Calculated properties

## Ag<sub>5</sub>Sn [R32, rhombohedral]
PET-MAD-S 1.6 (machine-learned potential) results
remark: without LO-TO splitting
top optical phonon: 156 cm⁻¹

## SnZr<sub>2</sub>Se<sub>3</sub>S<sub>3</sub> [P1, triclinic]
r2SCAN+D3(BJ) results
remark: without LO-TO splitting
top optical phonon: 317 cm⁻¹

## Na<sub>3</sub>TeF [Pm-3m, cubic], +2.4% [111] uniaxial strain
DFT (r2SCAN) results
remark: without LO-TO splitting
top optical phonon: 234 cm⁻¹

## BaCuAs [P-6m2, hexagonal]
DFT (r2SCAN) results
remark: without LO-TO splitting
top optical phonon: 176 cm⁻¹